Formula  Symmetry  System  Functional  Remark  Result
orthorhombic Cu2Lu2PbS6Sr  Amm2  +1.5% uniaxial deformation along [100], cell otherwise fixed  PBEsol  -  hole effective mass (harmonic mean over directions) 1.256 m0; strain energy per atom 1.694 meV per atom; longitudinal stress in uniaxial tension (+) or compression (−) 1.752 GPa
Y2Cu4Bi5  I4/mmm  -  r²SCAN+rVV10  -  volume 23.0 Å^3/atom
SeO4  C2/c  -  HSE06+D3(BJ)  not the ground state  theoretical E_g 1.46 eV
monoclinic ordered ZrTe1.25S0.75  Cm  -  LDA  -  theoretical E_g 0.00 eV
orthorhombic Au2Se4SiZn  Pmn2_1  uniaxial strain ∥ [001]: -1%  r²SCAN  -  a-axis length 7.818 Å; lattice parameter b 7.476 Å; c-axis lattice parameter 6.667 Å; density 6.846 g/cc; average nearest-neighbor distance 2.360 Å; shortest bond length from Zn to its first coordination sphere 2.432 Å
rhombohedral Au3Mg4Pb  R-3m  -  LDA  doubtful: it includes the strain energy of another functional's geometry  formation energy per atom -0.47 eV/atom
tetragonal Ru2TaZr  P4/mmm  uniaxial strain ∥ [100]: +1.2%  HSE06  -  theoretical E_g 0.00 eV
cubic Ac2FeNaS6  Fm-3m  -  optB88-vdW  -  density of states N(E) averaged over approximately E_F ± 0.2 eV 0.723 states/eV per atom; degree of spin polarisation around E_F -55.68 %; maximum site-projected spin moment 1.977 Bohr magnetons
Cs2RbInF6  Fm-3m  -  HSE06  -  formation energy per atom -2.84 eV/atom
hexagonal AlPdTi  P6_3/mmc  -  EAM (force field)  without LO-TO splitting  highest-frequency Γ mode without LO–TO splitting 289 cm^-1
SbNO  I212121  -  HSE06  -  theoretical direct band gap 2.957 eV; hole effective mass (harmonic mean over directions) 3.642 m0
PtSbS  P213  -  HSE06  -  volume 19.9 Å^3/atom